Computed values

formula & space group & functional & remark & result \\
\hline
Im-3m Nb(110) on I23 Bi12SiO20(110) & - & r²SCAN+rVV10 & - & minimum atom–atom distance between film and substrate 1.98 Å; interface dipole potential 0.808 eV \\
vertical phosphorene/Bi$_{2}$Te$_{3}$ heterostructure of monolayers & - & r²SCAN+rVV10 with HSE06 band edges & this method failed a lab check: barrier for holes & valence band lineup (bottom layer measured from the top layer) -0.242 eV \\
tetragonal BaMoO$_{4}$ (112) on top of cubic FeS$_{2}$ (100), fit 2 & - & r²SCAN+rVV10 with HSE06 band edges & - & valence band lineup (film measured from the substrate) -2.36 eV; conduction band lineup (film measured from the substrate) 0.926 eV \\
In$_{0.125}$Al$_{0.75}$Ga$_{0.125}$As/Al$_{x}$Ga$_{1-x}$As (x = 0.375), coherently strained to (001)-oriented GaAs$_{0.9375}$Sb$_{0.0625}$ & - & HSE06 with spin–orbit coupling & - & conduction band lineup (second layer measured from the first layer) 0.0211 eV; valence band lineup (first layer measured from the second layer) -0.183 eV; theoretical bandgap of the first layer 1.91 eV; theoretical bandgap of the second layer 1.75 eV \\
smithsonite (ZnCO$_{3}$) & R-3c & a fit to the RPA's screening (on r²SCAN's bands) & - & range-separation parameter of the model dielectric function 1.52 Å⁻¹ \\
ReSi on amorphous ZrO2 & - & r2SCAN & a learned potential made the glass & workfunction of the detached gate metal 4.72 eV; unrelaxed W$_{sep}$ 1.77 J/m2 \\
hexagonal MoS$_{2}$ (0001) on top of hexagonal ZnO (0001)A & - & r²SCAN+rVV10 with HSE06 band edges & - & valence band lineup (film measured from the substrate) 0.0283 eV; conduction band lineup (film measured from the substrate) -1.05 eV \\
tetragonal Ba$_{2}$PbO$_{4}$ (001) on top of cubic BaSnO$_{3}$ (100) & - & r²SCAN+rVV10 with HSE06 band edges & - & valence band lineup (film measured from the substrate) 0.164 eV; conduction band lineup (film measured from the substrate) -0.0107 eV \\
Pmmn RuB2(100) on Fm-3m ZrO2(111) & - & r²SCAN+rVV10 & - & minimum atom–atom distance between film and substrate 1.41 Å; interface dipole potential 0.865 eV \\
hexagonal Ti (10-10) on a tetragonal LaCuOSe (101) substrate & - & r²SCAN+rVV10 & - & minimum atom–atom distance between film and substrate 1.89 Å; interface dipole potential 0.667 eV \\
face-centered cubic Pt (100) on a PbFCl-type LaSF (001) substrate & - & r²SCAN+rVV10 & - & minimum atom–atom distance between film and substrate 2.39 Å; interface dipole potential 1.09 eV \\
MgNi on amorphous HfO2 & - & r2SCAN & a learned potential made the glass & workfunction of the detached gate metal 3.43 eV; unrelaxed W$_{sep}$ 2.01 J/m2 \\
vertical InOBr/PtSeS heterostructure of monolayers & - & r²SCAN+rVV10 with HSE06 band edges & - & conduction band lineup (top layer measured from the bottom layer) 0.334 eV \\
cation-ordered rock-salt Li$_{3}$NbO$_{4}$ (100) on a hexagonal LaSeF (10-10) substrate & - & r²SCAN+rVV10 & - & work of separation per unit area 0.546 J/m2; minimum atom–atom distance between film and substrate 1.83 Å; interface dipole potential -0.320 eV \\
monoclinic InTaO$_{4}$ (110) on a rhombohedral Ba$_{3}$W$_{2}$O$_{9}$ (01-12) substrate & - & r²SCAN+rVV10 & - & work of separation per unit area 0.774 J/m2; minimum atom–atom distance between film and substrate 2.14 Å; interface dipole potential 1.07 eV \\
ordered In$_{0.25}$Al$_{0.75}$P & P-43m & r²SCAN+rVV10 & - & volume 21.6 A^3/atom \\
cubic HoTe (100) on an orthorhombic CuSe$_{2}$ (101) substrate & - & r²SCAN+rVV10 & - & work of separation per unit area 2.26 J/m2; minimum atom–atom distance between film and substrate 2.72 Å; contact potential difference -1.98 eV \\
P63/mmc Zr(0001) on P212121 BaSiO3(001) & - & r²SCAN+rVV10 & - & minimum atom–atom distance between film and substrate 2.12 Å; interface dipole potential 2.81 eV \\
P2/c GdTaO4(11-1) on P21/c TaON(111) & - & r²SCAN+rVV10 & - & work of separation per unit area 2.26 J/m2; minimum atom–atom distance between film and substrate 1.99 Å; interface dipole potential -0.620 eV \\
Rh$_{2}$Si/Ge (110) interface & - & r2SCAN & - & interfacial energy 0.628 J/m2 \\
cubic CdTe (110) on top of orthorhombic MgB$_{7}$ (011) & - & r²SCAN+rVV10 with HSE06 band edges & - & valence band lineup (film measured from the substrate) -0.380 eV; conduction band lineup (film measured from the substrate) -1.24 eV \\
cubic Ar (110) on a monoclinic Cu$_{2}$SnS$_{3}$ (010) substrate & - & r²SCAN+rVV10 & - & work of separation per unit area 0.174 J/m2; minimum atom–atom distance between film and substrate 3.37 Å; interface dipole potential -0.281 eV \\
LaInO3/SrHfO3 on BaSn0.5Ti0.5O3(001) & - & a dielectric-dependent hybrid with spin–orbit coupling & this method failed a lab check: barrier for electrons & conduction band lineup (second layer measured from the first layer) 0.879 eV \\
rhombohedral RhF$_{3}$ (10-14) on top of cubic CaO (100) & - & r²SCAN+rVV10 with HSE06 band edges & - & valence band lineup (film measured from the substrate) -0.281 eV; conduction band lineup (film measured from the substrate) -2.39 eV \\